formula	space group	method	λ at the reflectance dip [nm]	R_min at the reflectivity dip [%]
yttrium boride (YB)	R-3m, no. 166	r²SCAN+rVV10	400	29
RbP	Pnma	r²SCAN+rVV10	500	12
intermetallic Ti3Ir2Cu	Cmmm, no. 65	r2SCAN meta-GGA	470	42
intermetallic SrAl3	P6_3/mmc, no. 194	r2SCAN meta-GGA	520	54
zirconium manganese silicide (ZrMnSi)	P-62m, no. 189	r2SCAN meta-GGA	440	43
barium bismuth oxide (Ba3Bi2O)	Cmcm, no. 63	r²SCAN+rVV10	560	25
barium copper phosphide (Ba2Cu6P5)	I4/mmm, no. 139	r2SCAN meta-GGA	510	17
intermetallic NaHgIn	P-6m2, no. 187	r2SCAN meta-GGA	460	57
intermetallic Zr2TiAg	P4/mmm, no. 123	r2SCAN meta-GGA	450	53
intermetallic Ba3Pd2In3	Cmcm, no. 63	r2SCAN meta-GGA	400	42
Sc4AsSe2S	P2/m, no. 10	r2SCAN meta-GGA	540	18
Sc6Te3Se2S	C2/m	r2SCAN meta-GGA	470	25
intermetallic Sr2Zn3Ga5	P-4m2, no. 115	r2SCAN meta-GGA	440	56
intermetallic Ru3Rh3Pt	P6_3/m, no. 176	r2SCAN meta-GGA	440	72
Y4N3F	Cmmm, no. 65	r2SCAN meta-GGA	480	11
CaLaY2Se4	P2/m	r²SCAN+rVV10	440	6
intermetallic HfZr2Ni2	P4/mbm, no. 127	r2SCAN meta-GGA	400	46
cubic zirconium monophosphide	-	r2SCAN meta-GGA	580	33
protactinium phosphide (PaP)	Fm-3m, no. 225	r2SCAN meta-GGA	560	24
Ti4SiAsN2	P-6m2, no. 187	r2SCAN meta-GGA	720	53
manganese iridium silicide (Mn2IrSi)	F-43m, no. 216	r2SCAN meta-GGA	630	46
scandium niobium arsenide (ScNbAs2)	R3m, no. 160	r2SCAN meta-GGA	460	40
MgHfIr2	Fm-3m	r2SCAN meta-GGA	500	31
intermetallic SrAgIn6	P4/mmm, no. 123	r2SCAN meta-GGA	560	64
intermetallic Sc6Ag5	Immm, no. 71	r2SCAN meta-GGA	530	36
intermetallic YCoAl3	Pnma, no. 62	r2SCAN meta-GGA	630	41
titanium vanadium carbide (TiV3C)	Pnma, no. 62	r2SCAN meta-GGA	530	51
intermetallic Sc4OsHg3	P4/mmm, no. 123	r2SCAN meta-GGA	410	42
Zr3C2	P-3m1	r2SCAN meta-GGA	490	38
barium tantalum oxide (BaTa4O6)	P4/mmm, no. 123	r2SCAN meta-GGA	400	28
Y2BiS	R-3m	r²SCAN+rVV10	610	31
intermetallic SrAcZn2	Fm-3m, no. 225	r2SCAN meta-GGA	690	58